Simulation summary

compound; space group; case; theory; result
Ba2BiTaO6; I4/m; -; PET-OMAD-S (machine-learned potential); mean atomic volume 15.6 Å3/atom
Cu2 La1 Lu1 O4; C2/m; -; SevenNet-0 (machine-learned potential); mean atomic volume 16.4 Å3/atom
C8 Hf1 Si7; P3m1; -; DFT-PBE; conduction-band effective mass 0.49 m₀
sodium iron arsenide; P4/nmm; (001) in-plane biaxial strain of -3%, no out-of-plane cell relaxation; PET-OMat-S (machine-learned potential); "E_strain 11.32 meV atom⁻¹; mean in-plane normal stress in the tension-positive convention -3.452 GPa"